Simulation summary

magnesium tin oxide MgSn2O3 (Cmcm)
functional: r²SCAN
cell volume per atom: 16.5 Å^3/atom

zinc scandium gallium oxide ZnScGaO4 (P4_122)
functional: r²SCAN
volumetric mass density: 5.23 g/cm³
decomposition energy ΔE_d (compound minus competing phases): 43 meV/atom
energy of cohesion: 5.39 eV per atom

Mg2GaPN4 (Pmn21), temperature: 300
functional: Boltzmann equation in PET-MAD, on a structure that the potential relaxed and DFT didn't
orientationally averaged κ_ph at T = 300 K from the BTE with MLIP force constants: 39.99 W m-1 K-1
lattice thermal conductivity along the most conductive direction at 300 K from the Boltzmann transport equation with a machine-learned potential: 46.14 W m-1 K-1
smallest principal value of the MLIP-based BTE lattice thermal conductivity tensor at 300 K: 32.17 W m-1 K-1
ratio of maximum to minimum directional lattice thermal conductivity at 300 K from the Boltzmann transport equation with a machine learning interatomic potential: 1.43
MLIP-BTE average κ_lat at 300 K with no isotope scattering: 41.31 W m-1 K-1
mean ratio of phonon linewidth to phonon frequency at 300 K from the Boltzmann equation with MLIP force constants: 0.58 %

hafnium zirconium oxide HfZrO4 (P2_1/c), temperature: 300, mass of: Hf, mass: 91.2
functional: Boltzmann equation in r2SCAN, with Hf's mass set to 91.2
Tr(κ_ph)/3 at T = 300 K from the phonon Boltzmann equation at the r2SCAN level, with one atomic species assigned a different mass: 17.34 W m-1 K-1
r2SCAN Boltzmann-transport lattice thermal conductivity κ_l along the best-conducting direction at 300 K after mass substitution on one element: 21.26 W m-1 K-1
κ_lat along the lowest-conductivity axis (T = 300 K, BTE, r²SCAN, mass of one atomic species changed): 15.17 W m-1 K-1
lattice thermal conductivity anisotropy κ_max/κ_min at 300 K with one element's mass changed (BTE, r2SCAN): 1.40
isotopically pure average lattice thermal conductivity at 300 K (r2SCAN, BTE, one element's mass changed): 17.50 W m-1 K-1
average phonon linewidth-to-frequency ratio at 300 K from the r2SCAN Boltzmann transport equation with the mass of one element modified: 1.95 %